Relaxed structures from a DFT study of P substituting for Si at the coincidence interface of tetragonal MoSi2(110) with O-terminated α-quartz SiO2(0001)

They can include metastable forms and reference structures, such as a clean host or a free molecule. Learned potentials proposed many of the starting structures, and made any amorphous part.

A periodic cell (Mo47O84PSi128), relaxed in r2SCAN with the first 48 atoms held:
260
Lattice="13.5521 0 0 6.7438 11.755 0 -0.2335 0.089 22.9267" pbc="T T T"
Si 16.516 5.208 0.252
Si 14.206 8.975 0.281
Si 16.353 10.419 0.336
Si 7.395 2.476 0.444
Si 11.933 5.32 0.374
Si 7.378 5.059 0.493
Si 9.69 6.48 0.521
Si 7.354 10.395 0.459
Si 11.919 10.469 0.474
Mo 9.691 11.632 0.635
Si 2.939 2.711 0.666
Mo 9.672 3.852 0.741
Mo 14.16 3.919 0.703
Mo 7.372 7.801 0.739
Mo 16.52 7.82 0.676
Mo 18.681 11.581 0.721
Si 5.207 1.284 0.845
Mo 5.17 3.839 0.82
Si 14.221 6.475 0.783
Mo 11.906 7.844 0.814
Mo 14.148 11.671 0.774
Si 9.551 1.259 0.918
Si 5.196 6.381 0.853
Si 9.777 9.135 0.862
Si 18.684 9.075 0.961
Si 13.561 1.619 1.105
Si 11.735 5.017 20.385
Si 16.52 6.663 20.63
Si 7.005 3.799 20.745
Si 12.997 10.16 20.708
Si 10.858 0.272 20.845
Si 2.146 1.629 20.866
O 11.549 3.495 20.899
Si 7.978 8.313 20.953
O 2.802 5.294 21.49
O 13.618 8.91 21.526
O 2.365 0.235 21.636
O 16.378 7.924 21.607
O 7.434 2.557 21.688
O 6.739 5.064 21.739
O 11.591 6.006 21.662
O 17.234 10.795 21.851
O 12.468 11.173 21.883
O 11.331 1.356 22
O 8.478 7.139 22.009
O 7.2 9.367 21.969
O 1.94 2.75 22.056
Si 11.523 3.014 22.494
Si 4.029 0.562 2.943
Mo 1.8 1.884 2.884
Si 8.576 3.204 2.91
Si 13.05 3.307 2.925
Si 6.303 4.481 2.928
Si 10.806 4.502 2.854
Si 15.311 4.529 2.895
Mo 8.556 5.826 2.941
Si 10.82 7.131 2.94
Si 15.355 7.147 2.922
Si 8.514 8.409 2.935
Si 13.06 8.453 2.914
Si 8.551 11.035 2.891
Si 13.069 11.02 2.899
Si 17.548 11.033 2.884
Si 8.532 0.552 3.007
Mo 6.288 1.892 3.011
Mo 10.834 1.871 2.988
Si 4.048 3.229 2.965
Mo 4.036 5.83 3.013
Mo 13.074 5.841 2.961
Si 6.311 7.115 2.978
Si 17.535 8.421 3.02
Mo 6.295 9.726 3.017
Mo 10.787 9.744 3.02
Mo 15.326 9.728 3.007
Si 13.071 0.471 3.064
Si 5.186 1.245 5.188
Si 0.672 1.255 5.207
Si 9.717 1.258 5.201
Si 2.892 2.546 5.188
Si 7.433 2.552 5.224
Si 11.945 2.558 5.208
Mo 14.201 3.844 5.196
Mo 5.164 3.859 5.23
Mo 9.695 3.853 5.213
Si 7.442 5.163 5.195
Si 11.941 5.167 5.206
Si 16.45 5.17 5.23
Si 9.662 6.448 5.179
Si 5.146 6.461 5.215
Si 14.178 6.465 5.181
Mo 7.421 7.765 5.238
Mo 11.935 7.767 5.221
Si 5.167 9.08 5.239
Si 9.678 9.082 5.204
Si 14.2 9.093 5.194
Si 7.409 10.363 5.245
Si 11.928 10.382 5.226
Si 16.43 10.374 5.206
Mo 9.648 11.709 5.207
Mo 14.179 11.698 5.234
Mo 18.7 11.692 5.24
Mo 16.448 7.77 5.252
Si 4.034 0.576 7.425
Si 8.565 0.61 7.443
Si 10.805 7.114 7.449
Si 15.32 7.138 7.45
Si 13.059 0.598 7.459
Mo 1.765 1.898 7.454
Mo 6.302 1.895 7.466
Mo 10.799 1.916 7.489
Si 4.044 3.213 7.464
Si 8.567 3.213 7.505
Si 13.058 3.194 7.524
Si 6.287 4.502 7.488
Si 10.811 4.483 7.528
Si 15.316 4.494 7.523
Mo 4.012 5.82 7.48
Mo 8.553 5.789 7.485
Mo 13.074 5.801 7.481
Si 6.292 7.119 7.498
Si 8.548 8.405 7.492
Si 13.059 8.433 7.476
Mo 6.279 9.706 7.494
Mo 10.794 9.727 7.459
Mo 15.309 9.757 7.481
Si 8.519 11.017 7.484
Si 17.582 11.028 7.481
Si 13.053 11.055 7.51
Si 17.61 8.457 7.551
Si 5.116 1.26 9.648
Mo 5.124 3.859 9.62
Mo 9.593 11.664 9.643
Mo 18.692 11.675 9.619
Si 0.592 1.214 9.662
Si 2.909 2.445 9.65
Si 7.459 5.103 9.739
Si 9.718 6.436 9.694
Si 5.144 6.484 9.725
Si 14.188 6.467 9.695
Mo 7.463 7.713 9.726
Mo 11.964 7.758 9.659
Mo 16.44 7.836 9.694
Si 9.737 9.041 9.737
Si 16.407 10.455 9.748
Mo 14.154 11.756 9.696
P 9.954 1.328 9.759
Si 7.323 2.589 9.75
Mo 9.732 3.842 9.781
Mo 14.257 3.783 9.79
Si 12.016 5.106 9.752
Si 2.943 5.264 9.784
Si 14.196 9.153 9.776
Si 7.374 10.317 9.777
Si 11.862 10.383 9.752
Mo 5.119 9.145 10.22
Mo 12.068 2.556 10.778
Si 2.151 4.004 11.813
Si 6.793 0.582 11.923
O 10.017 3.71 11.927
Si 7.634 6.737 11.924
Si 16.658 8.753 11.92
Si 8.951 11.37 11.911
Si 12.31 7.592 11.982
O 3.568 3.256 12.314
O 5.445 1.306 12.533
O 18.261 8.806 12.529
O 12.536 2.004 12.578
O 0.876 0.063 12.738
O 8.758 5.901 12.752
O 13.606 6.984 12.758
O 9.619 10.215 12.823
O 6.322 6.677 12.93
O 15.785 9.655 12.938
O 15.331 4.944 13.097
O 7.694 0.255 13.237
Si 9.427 4.469 13.217
O 11.357 8.141 13.174
Si 4.527 2.399 13.325
Si 13.407 1.043 13.55
Si 5.547 7.91 13.636
Si 14.368 6.029 13.824
Si 10.464 9.311 13.841
O 8.238 3.643 14.016
Si 15.247 10.799 13.951
O 5.561 3.378 14.084
O 3.511 1.606 14.309
O 10.618 4.833 14.269
O 6.683 8.844 14.314
O 12.386 0.146 14.439
O 14.394 1.884 14.54
O 11.497 10.309 14.576
O 13.24 5.263 14.674
O 15.336 6.964 14.725
O 4.442 7.338 14.651
O 16.507 11.436 14.696
O 9.374 8.57 14.764
O 14.182 10.085 14.926
Si 6.92 3.561 14.968
Si 2.261 1.853 15.328
Si 11.776 5.118 15.355
Si 7.895 8.72 15.398
Si 17.886 11.764 15.461
Si 16.697 7.105 15.594
Si 12.732 10.255 15.624
O 6.734 4.938 15.799
O 7.01 2.309 16.004
O 2.452 3.299 15.998
O 11.447 6.497 16.149
O 10.91 1.403 16.235
O 7.642 7.398 16.254
O 7.888 10.053 16.284
O 2.314 0.669 16.427
O 11.896 3.873 16.379
O 3.384 5.747 16.423
O 12.691 11.643 16.429
O 12.514 8.955 16.528
O 18.163 10.541 16.491
O 16.558 8.398 16.553
Si 7.274 5.98 16.906
Si 6.569 1.211 17.115
Si 2.714 4.441 17.103
Si 11.324 2.615 17.211
Si 11.969 7.601 17.211
Si 8.501 11.162 17.274
Si 17.359 9.497 17.444
O 8.626 5.367 17.54
O 14.834 4.857 17.727
O 7.918 0.767 17.905
O 10.002 3.117 18.002
O 6.105 6.285 17.981
O 13.241 7.007 17.998
O 5.401 1.787 18.079
O 12.478 2.064 18.206
O 3.746 3.876 18.198
O 10.722 8.055 18.151
O 9.704 10.529 18.162
O 7.262 11.646 18.178
O 4.91 8.71 18.34
O 16.256 10.344 18.286
Si 9.352 4.453 18.651
Si 14.175 5.93 18.749
Si 5.559 7.387 19.043
Si 15.338 11.503 18.966
Si 13.247 0.94 19.078
Si 4.54 2.762 19.054
Si 10.349 9.341 19.069
O 10.562 5.317 19.304
O 15.382 6.706 19.472
O 8.218 4.054 19.719
O 13.213 5.125 19.756
O 11.718 9.813 19.778
O 14.138 10.838 19.8
O 9.572 0.619 19.941
O 3.435 1.949 19.922
O 4.434 6.673 19.929
O 6.862 7.815 19.914
O 18.896 11.813 19.905
O 0.761 1.679 20.033
O 5.607 3.506 20
O 9.245 8.912 20.178

A periodic cell (Mo47O84PSi128), relaxed in r2SCAN with the first 48 atoms held:
260
Lattice="13.5521 0 0 6.7438 11.755 0 -0.2335 0.089 22.9267" pbc="T T T"
Si 16.516 5.208 0.252
Si 14.206 8.975 0.281
Si 16.353 10.419 0.336
Si 7.395 2.476 0.444
Si 11.933 5.32 0.374
Si 7.378 5.059 0.493
Si 9.69 6.48 0.521
Si 7.354 10.395 0.459
Si 11.919 10.469 0.474
Mo 9.691 11.632 0.635
Si 2.939 2.711 0.666
Mo 9.672 3.852 0.741
Mo 14.16 3.919 0.703
Mo 7.372 7.801 0.739
Mo 16.52 7.82 0.676
Mo 18.681 11.581 0.721
Si 5.207 1.284 0.845
Mo 5.17 3.839 0.82
Si 14.221 6.475 0.783
Mo 11.906 7.844 0.814
Mo 14.148 11.671 0.774
Si 9.551 1.259 0.918
Si 5.196 6.381 0.853
Si 9.777 9.135 0.862
Si 18.684 9.075 0.961
Si 13.561 1.619 1.105
Si 11.735 5.017 20.385
Si 16.52 6.663 20.63
Si 7.005 3.799 20.745
Si 12.997 10.16 20.708
Si 10.858 0.272 20.845
Si 2.146 1.629 20.866
O 11.549 3.495 20.899
Si 7.978 8.313 20.953
O 2.802 5.294 21.49
O 13.618 8.91 21.526
O 2.365 0.235 21.636
O 16.378 7.924 21.607
O 7.434 2.557 21.688
O 6.739 5.064 21.739
O 11.591 6.006 21.662
O 17.234 10.795 21.851
O 12.468 11.173 21.883
O 11.331 1.356 22
O 8.478 7.139 22.009
O 7.2 9.367 21.969
O 1.94 2.75 22.056
Si 11.523 3.014 22.494
Si 4.027 0.564 2.944
Mo 1.799 1.886 2.886
Si 8.573 3.206 2.909
Si 13.049 3.308 2.927
Si 6.3 4.483 2.93
Si 10.805 4.503 2.856
Si 15.309 4.53 2.898
Mo 8.553 5.828 2.938
Si 10.818 7.132 2.939
Si 15.353 7.149 2.92
Si 8.513 8.412 2.934
Si 13.059 8.455 2.914
Si 8.55 11.037 2.892
Si 13.068 11.023 2.903
Si 17.547 11.035 2.885
Si 8.531 0.554 3.006
Mo 6.285 1.895 3.013
Mo 10.832 1.872 2.986
Si 4.046 3.231 2.967
Mo 4.035 5.831 3.014
Mo 13.073 5.842 2.96
Si 6.309 7.117 2.978
Si 17.534 8.422 3.019
Mo 6.295 9.727 3.015
Mo 10.785 9.746 3.019
Mo 15.325 9.729 3.008
Si 13.07 0.473 3.067
Si 0.668 1.258 5.213
Si 5.184 1.25 5.193
Si 9.711 1.258 5.202
Si 2.89 2.548 5.196
Si 7.429 2.554 5.226
Si 11.939 2.559 5.214
Mo 14.201 3.849 5.199
Mo 5.156 3.866 5.236
Mo 9.687 3.861 5.205
Si 7.439 5.166 5.192
Si 11.939 5.168 5.204
Si 16.445 5.171 5.226
Si 5.14 6.461 5.219
Si 9.66 6.452 5.177
Si 14.175 6.468 5.181
Mo 7.418 7.768 5.234
Mo 11.931 7.77 5.217
Si 5.165 9.086 5.235
Si 9.675 9.085 5.203
Si 14.198 9.096 5.194
Si 7.408 10.367 5.245
Si 11.925 10.385 5.224
Si 16.428 10.379 5.207
Mo 9.647 11.712 5.208
Mo 14.175 11.701 5.234
Mo 18.7 11.689 5.237
Mo 16.448 7.766 5.252
Si 4.03 0.58 7.432
Mo 10.804 1.919 7.446
Si 10.804 7.113 7.444
Si 15.315 7.147 7.449
Si 8.564 0.611 7.464
Si 13.051 0.603 7.47
Mo 1.768 1.899 7.455
Mo 6.296 1.905 7.474
Si 4.043 3.224 7.483
Si 8.576 3.209 7.506
Si 13.048 3.192 7.538
Si 6.296 4.5 7.485
Si 10.81 4.483 7.519
Si 15.307 4.493 7.54
Mo 4.028 5.842 7.525
Mo 8.545 5.795 7.48
Mo 13.072 5.812 7.473
Si 6.285 7.121 7.482
Si 8.544 8.405 7.491
Si 13.054 8.438 7.473
Si 17.599 8.485 7.519
Mo 6.275 9.706 7.493
Mo 10.787 9.728 7.457
Mo 15.308 9.754 7.479
Si 8.512 11.025 7.484
Si 13.045 11.055 7.502
Si 17.576 11.056 7.5
Mo 5.132 3.903 9.637
Mo 9.582 11.664 9.645
Si 14.125 1.239 9.681
Si 5.108 1.283 9.657
Si 9.797 1.28 9.725
Si 2.883 2.443 9.671
Si 7.362 2.569 9.743
Si 12.024 5.082 9.744
Si 9.728 6.439 9.686
P 5.111 6.498 9.705
Si 14.173 6.457 9.698
Mo 7.435 7.698 9.713
Mo 11.958 7.759 9.655
Mo 16.465 7.84 9.684
Si 9.726 9.035 9.732
Si 16.398 10.478 9.747
Mo 14.125 11.744 9.697
Mo 18.697 11.671 9.651
Mo 9.743 3.848 9.776
Mo 14.232 3.787 9.756
Si 7.504 5.074 9.751
Si 16.425 5.27 9.817
Si 14.19 9.148 9.763
Si 7.383 10.304 9.772
Si 11.843 10.379 9.751
Mo 5.125 9.148 10.207
Mo 11.966 2.513 10.799
Si 2.255 4.078 11.773
Si 6.781 0.553 11.929
O 10.079 3.675 11.934
Si 7.646 6.679 11.902
Si 16.658 8.746 11.921
Si 8.944 11.378 11.917
Si 12.313 7.582 11.98
O 3.652 3.296 12.294
O 5.444 1.282 12.545
O 18.266 8.771 12.514
O 12.507 2.011 12.602
O 0.87 0.078 12.739
O 8.785 5.865 12.731
O 13.606 6.963 12.756
O 9.613 10.222 12.828
O 6.341 6.652 12.915
O 15.798 9.653 12.942
O 15.336 4.918 13.1
O 7.702 0.245 13.233
Si 9.466 4.444 13.215
O 11.365 8.151 13.168
Si 4.547 2.402 13.324
Si 13.393 1.049 13.555
Si 5.563 7.884 13.623
Si 14.382 6.013 13.819
Si 10.466 9.314 13.838
O 8.274 3.624 14.016
Si 15.251 10.793 13.957
O 5.595 3.355 14.095
O 3.494 1.63 14.286
O 10.645 4.831 14.268
O 6.694 8.826 14.298
O 12.384 0.132 14.44
O 14.377 1.883 14.553
O 4.464 7.315 14.646
O 11.497 10.313 14.575
O 13.262 5.263 14.693
O 15.356 6.962 14.704
O 16.503 11.432 14.71
O 9.381 8.566 14.76
O 14.181 10.076 14.923
Si 6.954 3.553 14.971
Si 2.253 1.858 15.32
Si 11.794 5.12 15.363
Si 7.899 8.718 15.39
Si 17.887 11.764 15.467
Si 16.711 7.098 15.584
Si 12.732 10.259 15.623
O 6.761 4.939 15.786
O 7.044 2.314 16.021
O 2.448 3.297 16.003
O 11.455 6.503 16.146
O 10.916 1.409 16.231
O 7.646 7.402 16.256
O 7.887 10.054 16.273
O 2.325 0.663 16.41
O 11.9 3.88 16.392
O 3.385 5.744 16.422
O 12.698 11.653 16.417
O 16.573 8.397 16.536
O 12.511 8.966 16.536
O 18.167 10.547 16.503
Si 7.282 5.981 16.903
Si 6.58 1.212 17.117
Si 2.714 4.439 17.105
Si 11.326 2.617 17.214
Si 11.971 7.606 17.213
Si 8.502 11.163 17.263
Si 17.364 9.491 17.442
O 8.633 5.371 17.542
O 14.836 4.859 17.731
O 7.924 0.754 17.906
O 10.001 3.115 18.003
O 6.109 6.279 17.977
O 13.243 7.012 17.999
O 5.409 1.788 18.079
O 12.476 2.064 18.211
O 3.749 3.874 18.197
O 10.723 8.054 18.153
O 9.7 10.527 18.157
O 7.264 11.653 18.166
O 4.913 8.702 18.337
O 16.256 10.328 18.289
Si 9.353 4.452 18.651
Si 14.175 5.933 18.75
Si 5.562 7.379 19.041
Si 15.342 11.492 18.966
Si 13.248 0.938 19.076
Si 4.542 2.76 19.053
Si 10.348 9.342 19.067
O 10.562 5.316 19.305
O 15.382 6.71 19.474
O 8.217 4.055 19.718
O 13.212 5.128 19.757
O 11.716 9.817 19.777
O 14.14 10.834 19.802
O 9.574 0.614 19.937
O 3.436 1.947 19.921
O 4.434 6.669 19.928
O 6.863 7.81 19.915
O 18.898 11.811 19.906
O 0.762 1.676 20.033
O 5.606 3.505 20.002
O 9.244 8.914 20.178

A periodic cell (Mo47O84PSi128), relaxed in r2SCAN with the first 48 atoms held:
260
Lattice="13.5521 0 0 6.7438 11.755 0 -0.2335 0.089 22.9267" pbc="T T T"
Si 16.516 5.208 0.252
Si 14.206 8.975 0.281
Si 16.353 10.419 0.336
Si 7.395 2.476 0.444
Si 11.933 5.32 0.374
Si 7.378 5.059 0.493
Si 9.69 6.48 0.521
Si 7.354 10.395 0.459
Si 11.919 10.469 0.474
Mo 9.691 11.632 0.635
Si 2.939 2.711 0.666
Mo 9.672 3.852 0.741
Mo 14.16 3.919 0.703
Mo 7.372 7.801 0.739
Mo 16.52 7.82 0.676
Mo 18.681 11.581 0.721
Si 5.207 1.284 0.845
Mo 5.17 3.839 0.82
Si 14.221 6.475 0.783
Mo 11.906 7.844 0.814
Mo 14.148 11.671 0.774
Si 9.551 1.259 0.918
Si 5.196 6.381 0.853
Si 9.777 9.135 0.862
Si 18.684 9.075 0.961
Si 13.561 1.619 1.105
Si 11.735 5.017 20.385
Si 16.52 6.663 20.63
Si 7.005 3.799 20.745
Si 12.997 10.16 20.708
Si 10.858 0.272 20.845
Si 2.146 1.629 20.866
O 11.549 3.495 20.899
Si 7.978 8.313 20.953
O 2.802 5.294 21.49
O 13.618 8.91 21.526
O 2.365 0.235 21.636
O 16.378 7.924 21.607
O 7.434 2.557 21.688
O 6.739 5.064 21.739
O 11.591 6.006 21.662
O 17.234 10.795 21.851
O 12.468 11.173 21.883
O 11.331 1.356 22
O 8.478 7.139 22.009
O 7.2 9.367 21.969
O 1.94 2.75 22.056
Si 11.523 3.014 22.494
Si 4.031 0.563 2.939
Mo 1.801 1.884 2.884
Si 8.577 3.205 2.91
Si 13.05 3.307 2.926
Si 6.304 4.481 2.928
Si 10.807 4.502 2.855
Si 15.311 4.53 2.895
Mo 8.556 5.829 2.941
Si 10.822 7.131 2.939
Si 15.356 7.148 2.921
Si 8.515 8.41 2.933
Si 13.062 8.454 2.913
Si 8.552 11.036 2.89
Si 13.072 11.021 2.902
Si 17.548 11.034 2.884
Si 8.534 0.553 3.007
Mo 6.29 1.892 3.012
Mo 10.835 1.87 2.989
Si 4.049 3.229 2.964
Mo 4.038 5.83 3.012
Mo 13.075 5.841 2.961
Si 6.312 7.115 2.976
Si 17.535 8.42 3.018
Mo 6.296 9.726 3.016
Mo 10.787 9.744 3.019
Mo 15.328 9.729 3.008
Si 13.07 0.472 3.065
Si 5.189 1.245 5.19
Si 0.673 1.258 5.205
Si 9.718 1.258 5.205
Si 2.896 2.546 5.188
Si 7.435 2.551 5.226
Si 11.941 2.559 5.216
Mo 14.205 3.844 5.195
Mo 5.167 3.859 5.229
Mo 9.693 3.859 5.21
Si 2.901 5.17 5.226
Si 7.444 5.164 5.193
Si 11.944 5.168 5.206
Si 9.664 6.449 5.177
Si 5.149 6.462 5.213
Si 14.181 6.465 5.181
Mo 7.418 7.771 5.239
Mo 11.935 7.77 5.22
Si 5.163 9.081 5.229
Si 9.681 9.082 5.198
Si 14.205 9.093 5.194
Si 7.406 10.364 5.238
Si 11.931 10.382 5.224
Si 16.432 10.376 5.211
Mo 9.651 11.71 5.203
Mo 14.181 11.696 5.237
Mo 18.705 11.684 5.243
Mo 16.453 7.771 5.25
Si 4.029 0.571 7.433
Si 10.813 7.109 7.445
Si 15.328 7.137 7.447
Si 8.524 11.025 7.44
Si 8.569 0.61 7.468
Si 13.056 0.617 7.46
Mo 1.772 1.897 7.452
Mo 6.303 1.892 7.471
Mo 10.814 1.925 7.467
Si 4.051 3.213 7.461
Si 8.578 3.21 7.507
Si 13.062 3.203 7.531
Si 6.295 4.499 7.484
Si 10.816 4.484 7.529
Si 15.325 4.497 7.522
Mo 4.026 5.825 7.475
Mo 8.555 5.794 7.486
Mo 13.083 5.804 7.477
Si 6.298 7.12 7.498
Si 8.56 8.401 7.479
Si 13.064 8.432 7.473
Si 17.614 8.46 7.543
Mo 6.293 9.714 7.523
Mo 10.791 9.727 7.456
Mo 15.319 9.751 7.487
Si 13.054 11.048 7.5
Si 17.582 11.051 7.503
Si 5.109 1.248 9.647
Mo 5.145 3.851 9.613
Mo 9.534 11.633 9.638
Mo 18.72 11.685 9.639
Si 9.79 1.283 9.728
Si 14.136 1.294 9.672
Si 2.924 2.435 9.651
Si 7.371 2.565 9.744
Si 7.462 5.1 9.735
Si 9.729 6.436 9.686
Si 5.158 6.463 9.726
Si 14.193 6.461 9.7
Mo 7.471 7.747 9.721
Mo 11.972 7.748 9.652
Mo 16.451 7.838 9.699
Si 9.76 9.019 9.745
P 7.274 10.295 9.745
Si 11.842 10.371 9.748
Mo 14.125 11.736 9.701
Mo 14.3 3.817 9.786
Mo 9.734 3.857 9.782
Si 12.047 5.078 9.752
Si 2.962 5.238 9.763
Si 14.196 9.146 9.771
Si 16.416 10.49 9.755
Mo 18.636 9.113 10.236
Mo 11.945 2.502 10.787
Si 6.754 0.553 11.925
O 10.052 3.687 11.935
Si 15.629 3.958 11.857
Si 7.647 6.733 11.913
Si 16.647 8.75 11.933
Si 8.898 11.351 11.907
Si 12.299 7.593 11.976
O 3.515 3.239 12.335
O 5.405 1.292 12.515
O 18.254 8.792 12.538
O 12.48 1.994 12.593
O 8.764 5.877 12.732
O 7.553 11.788 12.712
O 13.588 6.994 12.772
O 9.589 10.237 12.849
O 6.333 6.674 12.918
O 15.779 9.664 12.943
O 15.308 4.944 13.115
O 7.648 0.238 13.247
Si 9.434 4.45 13.214
O 11.328 8.149 13.152
Si 4.502 2.385 13.325
Si 13.369 1.029 13.541
Si 5.551 7.896 13.637
Si 14.351 6.04 13.835
Si 10.455 9.32 13.84
O 8.234 3.627 14.003
Si 15.229 10.799 13.959
O 5.556 3.361 14.065
O 3.506 1.59 14.324
O 10.609 4.824 14.278
O 6.686 8.837 14.309
O 12.37 0.134 14.455
O 14.387 1.867 14.505
O 11.507 10.311 14.559
O 13.228 5.277 14.693
O 15.336 6.973 14.72
O 4.451 7.321 14.657
O 16.484 11.455 14.694
O 9.378 8.582 14.78
O 14.184 10.073 14.946
Si 6.914 3.535 14.955
Si 2.238 1.828 15.321
Si 11.764 5.108 15.367
Si 7.89 8.7 15.4
Si 17.865 11.756 15.468
Si 16.699 7.087 15.592
Si 12.725 10.242 15.626
O 6.723 4.898 15.806
O 7.003 2.274 15.98
O 2.416 3.264 16.014
O 11.422 6.477 16.171
O 7.641 7.352 16.213
O 10.897 1.387 16.256
O 7.857 10.004 16.327
O 2.281 0.626 16.4
O 11.893 3.855 16.377
O 3.374 5.712 16.395
O 12.678 11.62 16.447
O 12.489 8.935 16.513
O 18.14 10.521 16.483
O 16.56 8.366 16.568
Si 7.267 5.954 16.899
Si 6.566 1.194 17.112
Si 2.701 4.42 17.099
Si 11.321 2.605 17.22
Si 11.955 7.589 17.218
Si 8.484 11.136 17.28
Si 17.352 9.479 17.449
O 8.622 5.351 17.537
O 14.831 4.856 17.729
O 7.92 0.756 17.898
O 10.002 3.111 18.013
O 6.104 6.283 17.974
O 13.238 7.006 17.998
O 5.406 1.786 18.077
O 12.48 2.06 18.21
O 3.743 3.865 18.19
O 10.716 8.049 18.163
O 9.702 10.525 18.163
O 7.258 11.638 18.188
O 4.914 8.708 18.344
O 16.25 10.327 18.29
Si 9.353 4.449 18.654
Si 14.174 5.931 18.75
Si 5.562 7.381 19.042
Si 15.338 11.496 18.963
Si 13.247 0.937 19.083
Si 4.541 2.759 19.052
Si 10.348 9.341 19.073
O 10.563 5.317 19.302
O 15.382 6.707 19.471
O 8.221 4.056 19.724
O 13.213 5.126 19.758
O 11.719 9.815 19.776
O 14.136 10.839 19.801
O 9.575 0.614 19.933
O 3.437 1.946 19.923
O 4.434 6.67 19.928
O 6.867 7.809 19.912
O 18.898 11.81 19.91
O 0.763 1.68 20.033
O 5.608 3.508 19.994
O 9.245 8.917 20.184
